Simulation summary

Task: estimate the HSE06 result for neutral Co_Au in ZrCo4Au (F-43m) (supercell size: 24 atoms, reference: pure elements) (remark: doubtful: it includes the strain energy of another functional's geometry).
Answer: formation energy 0.64 eV